Computed values

Calculations on the reaction CuI* + SiH3* → Cu* + SiH3I* on Cu(111) with rev-vdW-DF2 yield a Cu-I distance in the transition state (breaking bond) of 3.79 Å, a I-Si distance in the transition state (forming bond) of 2.86 Å, a magnitude of the transition state's imaginary frequency (rigid slab) of 131 cm-1, a net Bader charge on the adsorbate in the transition state of -0.17 e and a zero-point correction to the forward barrier of -0.02 eV.